Simulation summary

Q: What does r2SCAN+rVV10 give for AgAsS₃ (Pnma)?
A: The Ag 4d electron count per atom (filled states) is 9.8, the occupied Ag 4d band center relative to the valence band maximum is -3.49 eV, the As 4s electron count per atom (filled states) is 1.7, the occupied As 4s band center relative to the valence band maximum is -11.13 eV, the As 4p electron count per atom (filled states) is 2.8 and the S 3p electron count per atom (filled states) is 4.4.

Q: What does r2SCAN+rVV10 give for AlSrAs (Pnma)?
A: The 11 component of the elastic stiffness tensor in Voigt notation is 92.0 GPa, the 12 component of the elastic stiffness tensor in Voigt notation is 23.2 GPa, the 13 component of the elastic stiffness tensor in Voigt notation is 32.5 GPa, the 22 component of the elastic stiffness tensor in Voigt notation is 99.7 GPa, the 23 component of the elastic stiffness tensor in Voigt notation is 34.5 GPa and the 33 component of the elastic stiffness tensor in Voigt notation is 96.2 GPa.